DFT results

[DFT-PBEsol] SrO3 [Aea2]: calculated band gap = 2.26 eV
[DFT-r2SCAN] Na2LaYTeS3 [Pm]: mean atomic volume = 26.4 A^3/atom
[DFT-PBEsol] MnFe3Co [Cmmm]: unit-cell edge length a = 3.944 Å, b = 19.82 Å, c = 2.775 Å, crystallographic density Dx = 8.617 g/cc, mean NN distance = 2.410 Å, minimum distance between any two atoms = 2.409 Å
[r2SCAN+rVV10] TaSnPtS6 [Cm], sheet, 1 layer: mean NN distance = 2.425 Å, separation of the outermost nuclei along the surface normal = 2.862 Å, unit-cell edge length a = 3.527 Å, b = 18.82 Å
[PET-OMat-S (machine-learned potential)] ZrTi6Sb6 [P6/mmm], Mg substituting for Ti, 1 in 12: substitution energy E_sub = 1.12 eV
[DFT-HSE06] CoSeBr [C2/m], 2D sheet, number of layers: 2: ionization energy = 6.43 eV
[HSE12s] Nb3V8Al [P3m1]: density of states N(E) averaged over approximately EF ± 0.4 eV = 0.870 states/eV per atom
[MS2] PbS2(100) slab [Pnnm], 10.8-Å-thick slab: ionization energy = 4.60 eV